Simulation summary

Compound, Symmetry, System, Theory, Remark, Result
clean (0001) face of Al2O3 in the alpha phase, -, "C atom (in C4H10AlO; bonded to 3 H and C; one of 2 alike) of reacted AlMe2(OiPr) (split into C4H10AlO (on Al and O) and CH3 (on Al)), coverage 0.73 per nm²", PBEsol ΔSCF on r2SCAN+rVV10 geometries, "its lab check passed, but had no case like this; other products may be lower", "core-level C 1s binding energy (from the vacuum level of the adsorbate-free surface, calibrated to one measured line) 290.08 eV"
"hydroxylated wurtzite ZnO(0001), with 5.6 bridging OH per nm²", -, "surface O atom (bonded to H and 2 Zn; accepting an H bond from O; 0.2 Å above the adsorbate-free surface's top heavy atom; one of 2 alike) beside reacted InMe3 (split into C2H6In (on O) and CH3 (on Zn)), coverage 0.92 per nm²", r2SCAN ΔSCF on r2SCAN+rVV10 geometries, "its lab check passed, but had no case like this; the slab has an unscreened polarization field; the slab's own field lowers the top's lines by roughly 0.2 eV against the substrate's; other products may be lower", "core-level O 1s binding energy (from the vacuum level of the adsorbate-free surface, calibrated to one measured line) 534.53 eV; core-level O 1s binding-energy shift (relative to the substrate's own line) 1.25 eV; initial-state part of the O 1s shift (relative to the substrate's own line) 0.22 eV"
gas-phase reaction InH2(NiPr2) → InH2(NHiPr) + propene, -, -, r2SCAN-D4//PBE0-D3(BJ), not checked against measurements, activation enthalpy at 298 K (one step) 246.7 kJ/mol
the reaction SiHI3* → SiI3* + H* on Si-terminated C49-TiSi2(021) (axes a < c < b), -, -, harmonic transition-state theory on rev-vdW-DF2, this method missed its lab check on barriers; the surface itself rearranges; an adsorbate has partly split, "log10 of the backward rate constant in s⁻¹ (300 °C, per site at unit coverages) 2.0"
MoOF3* → MoOF2* + F* on Mo(110), -, -, RPBE//rev-vdW-DF2, -, activation barrier from the adsorbed reactant 0.64 eV
Al(CH3)2 adsorbed on a NiAl(110) surface terminated by aluminum and nickel and already carrying 3.7 cyclopentadienyl ligands per square nanometer, -, 1.64 nm² cell, RPBE//rev-vdW-DF2, the same calculation in rev-vdW-DF2 missed its lab check on clean surfaces; an adsorbed state may be short-lived, "formation energy (against Al(s), CH4(g) and H2(g)) 1.85 eV"
amorphous phase of In-Ga-Zn-O with 1:4:1 cation stoichiometry, -, "O atom (bonded to 1 In and 3 Ga; 2.97 Å from the defect) at an O vacancy holding one H (charge +1; as H on metal; the missing O was bonded to 1 In and 2 Ga; nearest metals Ga at 1.9 Å, In at 2.5 Å, Ga at 2.9 Å, Ga at 2.9 Å and Ga at 3.3 Å)", HSE06 on r2SCAN geometries, "such values missed their lab check; a learned potential made the glass; the sign means little, as η is near 1", quadrupole coupling C_Q of ¹⁷O 2.20 MHz
α-AlF3(01-12) (CN = 5 site), -, "reaction AlH2* + F* → Al vacancy + AlH2F(g) at a top Al atom (originally bonded to 5 F), 1.92 nm² cell", r2SCAN+rVV10, not checked against measurements, desorption energy of the etch product 4.42 eV
a-SiO2 (4.1 OH/nm²), -, "reaction [C4H7O2]* + MoO2Cl2 → Cl* + [C4H7O2]MoO2Cl at a full inhibitor layer of butanoic acid (bound by nPrCOOH + OH* → C4H7O2* + H2O; 3.4 per nm²), less one molecule per cell,, 1.45 nm² cell, gas at 10 Pa", transition-state theory on HSE06-D3(BJ)//r2SCAN+rVV10, "not checked against measurements; from a constrained structure, not a true saddle; one patch of a glass that a learned potential made; the separated products may be too high; the slab has a lower form; with estimated vibrations", "log10 of the net rate per site in s⁻¹, ignoring competing reactions (250 °C) -8.1; log10 of the net rate per site in s⁻¹, ignoring competing reactions (400 °C) -6.5; log10 of the net rate per site in s⁻¹, ignoring competing reactions (550 °C) -5.4"
gas-phase dissociative electron attachment e⁻ + GaMe2(CF3) → GaMe2⁻ + CF3, -, -, PBE0-D3(BJ)//ωB97X-D3(BJ), not checked against measurements, thermochemical threshold energy at 0 K 2.23 eV
"AB-type thermal ALD of Rh on Rh(211) (A = [RhCl(CO)2]2, B = H2O)", -, "doses: 10 Pa for 2 s then 100 Pa for 10 s, with 5 s purges", a mean-field microkinetic model on r2SCAN+rVV10//rev-vdW-DF2 (worse than guessing on published processes), "this model missed its lab check; every site acts as a step edge in the model; the model has no sink for the precursor's carbon, so any that stays limits growth; no sign that the precursor is stable; the slab's lower magnetic state isn't used", highest temperature of the ALD window (scanned from 50 to 400 °C) 250 °C
silicon (111) surface with one CH3 bonded to every outermost atom, -, "F atom (bonded to Si of the surface) of reacted BF3 (split into CH3BF2 (with CH3 from the slab, with no bond to the surface) and F (on Si)), coverage 0.87 per nm²", PBEsol ΔSCF on r2SCAN+rVV10 geometries, not checked against measurements; other products may be lower, core-level F 1s binding-energy shift (relative to F bonded to B in gaseous BF3) -5.24 eV
InGaZnO4, No. 10, "nitrogen-nitrogen pair (NO–NO), Ga and Zn ordered in rows, charge +3, spin 1/2, on the O site with 2 Ga and 2 Zn at a mean 1.99 Å and the O site with 1 Ga and 3 In at a mean 2.15 Å, about Cs symmetry, nucleus: In with 5 O at 2.09 to 2.19 Å, 2.96 Å from the atom with the most spin, mean of 2 alike", PBEsol on HSE06 geometries, the isotropic part lacks core polarization, isotropic ¹¹⁵In hyperfine coupling a 37.4 MHz; axial ¹¹⁵In hyperfine coupling b (A∥ = a + 2b) 3.05 MHz
bare RuAl(110), -, "C atom (bonded to 2 H and 2 C) of intact adsorbed EtCOOH, coverage 1.00 per nm²", r2SCAN ΔSCF on r2SCAN+rVV10 geometries, "its lab check passed, but had no case like this", "core-level C 1s binding energy (from the Fermi level, calibrated to one measured line) 285.08 eV"
"Si-O hydrolysis aided by F⁻ (aqueous, SiO2 modeled as the cluster Si(OSiH3)2(OH)-OSiH3)", -, "3 further explicit waters, etchant at 1 mol/L, associative path", ωB97M-V/SMD//B3LYP-D4, this method missed its lab check, gas-phase electronic part of the Gibbs energy barrier at 25 °C -80.1 kJ/mol; continuum solvation part of the Gibbs energy barrier at 25 °C 77.9 kJ/mol; zero-point part of the Gibbs energy barrier at 25 °C 4.0 kJ/mol; thermal enthalpy part of the Gibbs energy barrier at 25 °C -8.9 kJ/mol; entropic (-TΔS) part of the Gibbs energy barrier at 25 °C 77.3 kJ/mol
amorphous phase of In-Ga-Zn-O with 1:2:1 cation stoichiometry, -, "Ga atom (bonded to 5 O at 1.84 to 2.14 Å), defect-free, quenched sample 1", r2SCAN meta-GGA, such values missed their lab check; a learned potential made the glass, quadrupole coupling C_Q of ⁷¹Ga 15.0 MHz; field-gradient asymmetry η 0.58
"reaction Si(OH)3-OSn(OH)3 + H2O (aqueous Si–O cleavage, Sn silicate cluster model)", -, "3 further explicit waters, in pure water, associative path", ωB97M-V/C-PCM//B3LYP-D4, "this method missed its lab check; the change with temperature is unreliable; the metal has fewer neighbors than in many solids, so may react far more easily than its film; the metal may hold too few waters; forms with a further bridge, which can be much lower, were left out", "log10 of the Eyring rate per bond in s⁻¹ (80 °C, in pure water) 2.8; log10 of the Eyring rate per bond in s⁻¹ (160 °C, in pure water) 4.5"
TiO(OH)4²⁻ (aq), -, "distorted square pyramidal, singlet", B3LYP-D4/C-PCM with no outer waters, -, highest harmonic wavenumber 3808 cm-1
Zr–N bond cleavage in Zr(OH)3-NHZr(OH)3 (a cluster model of an oxidized zirconium nitride surface) by HF2⁻ in aqueous solution, -, "3 further explicit waters, etchant at 1 mol/L, a path on which the metal first binds the new group", ωB97M-V/SMD//B3LYP-D4, "this method missed its lab check; no saddle was found, so a constrained structure stands in for it; includes the metal's uptake of water; the metal may hold too few waters; forms with a further bridge, which can be much lower, were left out", "Gibbs energy of the third transition state relative to the separated reactants (Zr-N breaks, 25 °C) -149.7 kJ/mol"
bare W(110), -, "methoxo(methyl)bis(methylcyclopentadienyl)hafnium adsorbed on a full inhibitor layer of pyridine (bound by pyridine → C5H4N* + ½ H2; 4.7 per nm²), less one molecule per cell,, 1.48 nm² cell", transition-state theory on optB88-vdW//r2SCAN+rVV10, not checked against measurements; the reference layer relaxed to a lower form; with estimated vibrations, Arrhenius activation energy of molecular desorption (250 °C) 0.96 eV; log10 of the rate constant of molecular desorption in s⁻¹ (150 °C) 7.3; log10 of the rate constant of molecular desorption in s⁻¹ (250 °C) 9.5; log10 of the rate constant of molecular desorption in s⁻¹ (350 °C) 11.0
amorphous Si3N4 with 4.3 NH2 and 4.3 NH per 100 Å² of surface, -, "reaction C4H11O3Si* + H* → C4H10 + H2O3Si* at a full inhibitor layer of butyltrihydroxysilane (bound by Si(nBu)(OH)3 + NH2* → SiC4H11O3* + NH3; 3.4 per nm²), 1.16 nm² cell", transition-state theory on rev-vdW-DF2//r2SCAN+rVV10, r2SCAN+rVV10 missed its lab check on layers' densities and losses; its edge-sharing tetrahedra may be unusually reactive; one patch of a glass that a learned potential made; the slab has a lower form, "log10 of the net rate per site in s⁻¹, ignoring competing reactions (150 °C) -22.8; log10 of the net rate per site in s⁻¹, ignoring competing reactions (250 °C) -16.1; log10 of the net rate per site in s⁻¹, ignoring competing reactions (350 °C) -11.5; log10 of the net rate per site in s⁻¹, ignoring competing reactions (450 °C) -8.2"
F2 on an isolated h-BN monolayer (no support), -, "coverage 0.74 per nm², intact", r2SCAN+rVV10, "not checked against measurements; at best metastable, as a reacted form is lower in r2SCAN+rVV10", adsorption energy (negative if bound) -0.27 eV
gaseous Sb(SiMe3)2, -, name: bis(trimethylsilyl)antimony, PBE0-D3(BJ)//ωB97X-D3(BJ), not checked against measurements, vertical ionization energy 7.39 eV; vertical electron affinity 1.48 eV; adiabatic electron affinity 1.67 eV; anion vertical detachment energy 1.84 eV
Al, -, "ruthenium–vacancy pair moving on the aluminum sublattice, path: the lowest for long-range travel", r2SCAN meta-GGA, a rival form or path lies close; the same calculation in PBEsol missed its lab check, lowest principal value of the saddle's elastic dipole less the ground state's orientation average (positive if it expands the crystal) 1.7 eV; middle principal value of the saddle's elastic dipole less the ground state's orientation average (positive if it expands the crystal) 4.5 eV; highest principal value of the saddle's elastic dipole less the ground state's orientation average (positive if it expands the crystal) 7.3 eV
"one Ca atom on a perfect, vacancy-free 1T-HfS2 ML sheet (freestanding)", -, -, rev-vdW-DF2 on r2SCAN+rVV10 geometries, not checked against measurements; may not be converged; assumes that the spin changes freely, barrier to pass through the sheet from where it lands 4.87 eV
rupture of the Si–N linkage of Si(OH)3–NH2 (a molecular model of silicon nitride) by HF and H3O⁺ acting together in water, -, "3 further explicit waters, etchant at 1 mol/L, its parts already together, associative path", PBE0-D3(BJ)/SMD//B3LYP-D4, this method missed its lab check; ωB97M-V's Si-N barriers are far below those from measured etch rates, "Gibbs energy barrier at 25 °C (largest rise from the reactants or any minimum reached first) 27.7 kJ/mol; log10 of the Eyring rate per bond in s⁻¹ (25 °C, 1 mol/L of preassociated etchant) 7.9"
TiN(100) (clean surface), -, "reaction BuPO3H2 → O2P(OH)Bu* + H* (by O-H scission, with the H going to the surface's N; BuPO3H2 = butylphosphonic acid), 1.16 nm² cell, gas at 10 Pa", transition-state theory on optB88-vdW//r2SCAN+rVV10, r2SCAN+rVV10 missed its lab check on sticking probabilities; no saddle was found; the adsorbed molecule has all but reacted, "log10 of the forward rate per site in s⁻¹, ignoring the reverse reaction (250 °C) 4.3"
amorphous HfO2 with 6.7 OH per nm², -, "reaction C5H13O3Si* + H2O → C5H14O3Si + OH* at a full inhibitor layer of trimethoxy(propyl)silane (bound by Si(nPr)(OMe)3 + H* → SiC5H13O2* + CH4O; 2.5 per nm²), 1.19 nm² cell, gas at 10 Pa", transition-state theory on r2SCAN+rVV10, this method missed its lab check on layers' densities and losses; one patch of a glass that a learned potential made, log10 of the rate constant of desorption of the gaseous product in s⁻¹ (250 °C) 12.4; log10 of the reaction probability per collision (250 °C) -5.8
CHNH2 adsorbed on Al-terminated γ-TiAl(110), -, -, rev-vdW-DF2, -, net Bader charge on the adsorbate -1.57 e; work function change on adsorption (one adsorbate per 1.37 nm²) -0.47 eV; highest harmonic wavenumber of the adsorbate 3383 cm-1
amorphous oxide of Ga and Zn in the atomic ratio 1:1, -, "Zn atom (neighbours O at 1.91, 1.94, 1.98 and 2.00 Å; nearest metal Zn at 2.92 Å; 4.99 Å from the defect) at an O vacancy (charge +1; the missing O was bonded to 2 Ga and 1 Zn; nearest metals Ga at 1.8 Å, Zn at 2.2 Å, Ga at 2.9 Å, Zn at 2.9 Å and Ga at 3.2 Å)", LAK on r2SCAN geometries, not checked against measurements; a learned potential made the glass; the isotropic part lacks core polarization; this form is never the stable one in HSE06, isotropic ⁶⁷Zn hyperfine coupling 12.4 MHz; principal ⁶⁷Zn hyperfine value (smallest in size) 11.0 MHz; principal ⁶⁷Zn hyperfine value (middle in size) 11.5 MHz; principal ⁶⁷Zn hyperfine value (largest in size) 14.7 MHz
gaseous NbF4(NHMe), -, name: tetrafluoro(methylamido)niobium, ωB97X-D3(BJ), -, shortest Nb-F distance (center to ligand) 1.861 Å; longest Nb-F distance (center to ligand) 1.878 Å; Nb-N distance 1.928 Å; smallest F-Nb-F angle 91 degrees; largest F-Nb-F angle 174 degrees; smallest F-Nb-N angle 86 degrees
wurtzite ZnO with 16.7% Mg on the cation sublattice, -, "(0001) film at 0% biaxial strain, one quasi-random Zn40Mg8O48 cell", DFT-LDA, not checked against measurements, electromechanical coupling kt² 9.4 %